At the HSE06 hybrid DFT level, 1T-PtS2 (monolayer, free-standing), defect: Sb adatom (remark: such sites, shapes and spins missed their lab check) shows a d_min(Sb–S) in charge state -1 of 2.33 Å and a Sb Bader charge, charge state -1 of 0.96 e.

According to harmonic transition-state theory on RPBE//rev-vdW-DF2, CH3C(C)CH* → CH3CC* + CH* on Ru(10-11) has a log10 k_f(200 °C) in s⁻¹ of 6.3, a log10 k_f(300 °C) in s⁻¹ of 7.4, a log10 k_f(400 °C) in s⁻¹ of 8.2 and a base-10 logarithm of the per-site reverse rate constant in s⁻¹ at 300 °C and unit coverages of 1.2.

At the r2SCAN with HSE06 band edges level, an As_Al center in Al7GaN8 (Cm, #8) (ordered alloy, Wyckoff position 2a, coordinated by 4 N at an average distance of 1.90 Å) (remark: such peaks were too low in GaN) shows an emission peak energy for radiative hole capture in charge state 0 of 1.77 eV.

According to PBEsol ΔSCF on r2SCAN+rVV10 geometries, a Hf atom (bonded to 3 N and 5 C) of intact adsorbed HfCp(NMe2)3 on uncovered (111) face of copper (adsorbed at a surface density of 0.67 × 10¹⁴ per cm²) (remark: its lab check passed, but had no case like this; its calibration, in a metal, may not carry over; less sure for a transition metal in a compound) has a Hf 4f7/2 BE (vs. E_F, one-point calibration to experiment) of 15.89 eV.